Calculated properties

A Zn atom (bonded to 4 O; 3.61 Å from the defect) at interstitial H (charge -1; as a hydroxyl; nearest metals Zn at 2.6 Å, Zn at 2.6 Å, In at 2.6 Å, In at 2.8 Å and In at 2.8 Å) in amorphous In-Ga-Zn oxide (In:Ga:Zn = 2:1:3) was studied in HSE06 on r²SCAN geometries (remark: such values missed their lab check; a learned potential made the glass; it may ionize in a larger cell; metals trap two of the electrons, and in HSE06 such forms are almost never as stable as charge +1; includes a lasting rearrangement of the glass), where its electric quadrupole interaction constant C_Q(⁶⁷Zn) equals 24.9 MHz.